1. SrZnIn3 (space group I4mm): r2SCAN meta-GGA total magnetic moment per atom 0.00 μB/atom
2. Ag2ZnGeSeS3 (space group Cm): HSE06 with spin-orbit coupling where it matters, averaged at 300 K, over all directions average hole effective mass (HSE06) 0.77 m_e
3. cubic lanthanum indium oxide: r2SCAN meta-GGA ρ_calc 7.09 g cm⁻³, energy above the convex hull of competing phases 288 meV per atom, cohesive energy (E_coh) 5.48 eV/atom
4. DyClF2 (space group P21/m): optB86b-vdW mean atomic volume 15.6 Å^3/atom